{"compound": "NbRu₂Au", "space_group": "No. 123", "method": "r2SCAN meta-GGA", "nearest neighbours (Nb–Ru) [Å]": 2.75, "nearest neighbours (Ru–Au) [Å]": 2.75}
{"compound": "FePtAu₂", "space_group": "No. 99", "method": "r2SCAN meta-GGA", "nearest neighbours (Fe–Pt) [Å]": 2.62, "nearest neighbours (Fe–Au) [Å]": 2.75, "nearest neighbours (Au–Au) [Å]": 2.82}
{"compound": "Rb₂KCmF₆", "space_group": "No. 14", "method": "r2SCAN meta-GGA", "nearest neighbours (Cm–F) [Å]": 2.27, "nearest neighbours (K–F) [Å]": 2.60, "nearest neighbours (Rb–F) [Å]": 2.79}
{"compound": "Ni₂RhPt₈", "space_group": "No. 12", "method": "r2SCAN meta-GGA", "nearest neighbours (Ni–Pt) [Å]": 2.65, "nearest neighbours (Pt–Pt) [Å]": 2.68, "nearest neighbours (Rh–Pt) [Å]": 2.72}
{"compound": "Ti₄Ni₃Ru", "space_group": "No. 123", "method": "r2SCAN meta-GGA", "nearest neighbours (Ti–Ni) [Å]": 2.60, "nearest neighbours (Ti–Ru) [Å]": 2.62}
{"compound": "TaNiS5", "space_group": "Cmcm", "method": "r2SCAN+rVV10", "nearest neighbours (Ni–S) [Å]": 2.25, "nearest neighbours (Ta–S) [Å]": 2.48}
{"compound": "Tl₅In₂GaSe₈", "space_group": "No. 111", "method": "r2SCAN+rVV10", "nearest neighbours (Ga–Se) [Å]": 2.46, "nearest neighbours (In–Se) [Å]": 2.62, "nearest neighbours (Tl–Se) [Å]": 2.68, "nearest neighbours (Tl–Tl) [Å]": 3.39}
{"compound": "Li₄SnSb₂", "space_group": "No. 166", "method": "r2SCAN meta-GGA", "nearest neighbours (Li–Sb) [Å]": 2.84, "nearest neighbours (Li–Sn) [Å]": 3.03}
{"compound": "MgTi2Pt4Zn", "space_group": "R-3m", "method": "r2SCAN meta-GGA", "nearest neighbours (Ti–Pt) [Å]": 2.68, "nearest neighbours (Pt–Zn) [Å]": 2.69, "nearest neighbours (Mg–Pt) [Å]": 2.71}
{"compound": "cesium tetrathiotungstate", "space_group": "No. 62", "method": "r2SCAN+rVV10", "nearest neighbours (W–S) [Å]": 2.19, "nearest neighbours (Cs–S) [Å]": 3.44}
{"compound": "MgCd₂ZnO₄", "space_group": "No. 74", "method": "r2SCAN meta-GGA", "nearest neighbours (Mg–O) [Å]": 2.15, "nearest neighbours (Zn–O) [Å]": 2.16, "nearest neighbours (Cd–O) [Å]": 2.32}
{"compound": "GdTeI", "space_group": "No. 59", "method": "r2SCAN+rVV10", "nearest neighbours (Gd–I) [Å]": 3.06, "nearest neighbours (Gd–Te) [Å]": 3.08}
{"compound": "MgZn₂Br₆·6H₂O", "space_group": "No. 71", "method": "r2SCAN+rVV10", "nearest neighbours (O–H) [Å]": 0.97, "nearest neighbours (Mg–O) [Å]": 2.05, "nearest neighbours (H–Br) [Å]": 2.37, "nearest neighbours (Zn–Br) [Å]": 2.39}
{"compound": "orthorhombic inverse perovskite Ca₃SiO", "space_group": "No. 62", "method": "r2SCAN meta-GGA", "nearest neighbours (Ca–O) [Å]": 2.36, "nearest neighbours (Ca–Si) [Å]": 3.10}
{"compound": "Ba₂MgAlSi₂", "space_group": "No. 72", "method": "r2SCAN meta-GGA", "nearest neighbours (Al–Si) [Å]": 2.64, "nearest neighbours (Mg–Si) [Å]": 2.76, "nearest neighbours (Ba–Si) [Å]": 3.33}
{"compound": "NiPdTe3", "space_group": "Pm", "method": "r2SCAN meta-GGA", "nearest neighbours (Ni–Te) [Å]": 2.50, "nearest neighbours (Pd–Te) [Å]": 2.62}
{"compound": "Zr2AlSi", "space_group": "Pmmn", "method": "r2SCAN meta-GGA", "nearest neighbours (Al–Si) [Å]": 2.50, "nearest neighbours (Zr–Si) [Å]": 2.78, "nearest neighbours (Zr–Al) [Å]": 2.79}
{"compound": "TaNi6Ga", "space_group": "P-6m2", "method": "r2SCAN meta-GGA", "nearest neighbours (Ni–Ni) [Å]": 2.46, "nearest neighbours (Ni–Ga) [Å]": 2.54, "nearest neighbours (Ta–Ni) [Å]": 2.54}
{"compound": "TlCdMoF7", "space_group": "Cmcm", "method": "r2SCAN+U", "nearest neighbours (Mo–F) [Å]": 1.98, "nearest neighbours (Cd–F) [Å]": 2.22, "nearest neighbours (Tl–F) [Å]": 2.93}
{"compound": "CaLaPdGe₂", "space_group": "No. 12", "method": "r2SCAN meta-GGA", "nearest neighbours (Ge–Ge) [Å]": 2.46, "nearest neighbours (Pd–Ge) [Å]": 2.54, "nearest neighbours (Ca–Pd) [Å]": 3.11, "nearest neighbours (La–Ge) [Å]": 3.16}
{"compound": "TiPd₁₂Bi₃", "space_group": "No. 123", "method": "r2SCAN meta-GGA", "nearest neighbours (Pd–Pd) [Å]": 2.72, "nearest neighbours (Ti–Pd) [Å]": 2.72, "nearest neighbours (Pd–Bi) [Å]": 2.86}
{"compound": "Co₅Ir", "space_group": "No. 189", "method": "r2SCAN meta-GGA", "nearest neighbours (Co–Co) [Å]": 2.50, "nearest neighbours (Co–Ir) [Å]": 2.54}
{"compound": "Li₃CrV₄O₈", "space_group": "No. 12", "method": "r2SCAN+U", "nearest neighbours (Cr–O) [Å]": 2.00, "nearest neighbours (V–O) [Å]": 2.04, "nearest neighbours (Li–O) [Å]": 2.11}
{"compound": "YPd5As", "space_group": "P4/mmm", "method": "r2SCAN meta-GGA", "nearest neighbours (Pd–As) [Å]": 2.52, "nearest neighbours (Y–Pd) [Å]": 2.88}